Simulation summary

crystal	system	theory	remark	mean O 1s ΔBE (initial state, same atoms, defective minus defect-free) [eV]
amorphous phase of InGaZnO₄ (270 K/ps quench)	11 non-hydroxyl O atoms (those within 4 Å of the defect) at interstitial H (charge -1; as a hydroxyl; nearest metals Zn at 2.6 Å, In at 2.7 Å, In at 2.7 Å, In at 2.7 Å and In at 2.9 Å)	r2SCAN meta-GGA	not checked against measurements; a learned potential made the glass; it may ionize in a larger cell; metals trap two of the electrons, and in HSE06 such forms are almost never as stable as charge +1; without the cell's charged background, about 0.2 eV higher per unit of positive charge	-0.05